Computed values

Q: What does DD-RSH-CAM give for monoclinic KAgTl2O2 (space group No. 8) (on the lattice of KNaTl2O2)?
A: The computed band gap E_g is 1.48 eV.

Task: estimate the HSE03+SOC result for orthorhombic Au2AgCu (space group No. 65).
Answer: computed band gap E_g 0.00 eV

Task: estimate the HSE12s+SOC result for trigonal YZr3Al8 (space group No. 156).
Answer: computed band gap E_g 0.00 eV

Task: estimate the r²SCAN result for orthorhombic ZrTiRu2N4 (space group No. 47).
Answer: computed band gap E_g 0.00 eV

Task: estimate the HSE06 result for monoclinic Ag2HgGeS3Te (space group No. 8) (+3% biaxial strain in the (001) plane, other dimensions held).
Answer: computed band gap E_g 0.76 eV

Task: estimate the PBEsol result for monoclinic Li2HfBr2I4 (space group No. 12).
Answer: computed band gap E_g 2.07 eV

Q: What does r²SCAN give for monoclinic InAl3P2Sb2 (space group No. 8) (-1% biaxial strain in the (001) plane)?
A: The computed band gap E_g is 1.19 eV.

Task: estimate the HSE06 result for monoclinic NaInZrSe3 (space group No. 11).
Answer: computed band gap E_g 0.86 eV